First-principles data

a-InGaZnO4 at a low density of 5.24 g/cm³, O atom (bonded to 2 Ga and 1 Zn; 3.67 Å from the defect) at interstitial H (charge +1; as a hydroxyl; nearest metals In at 2.6 Å, Zn at 2.6 Å, Ga at 2.7 Å, In at 2.8 Å and Zn at 2.8 Å) / r2SCAN (remark: such values missed their lab check; a learned potential made the glass) / NQCC C_Q for ¹⁷O: -2.57 MHz / electric-field-gradient (EFG) asymmetry η: 0.81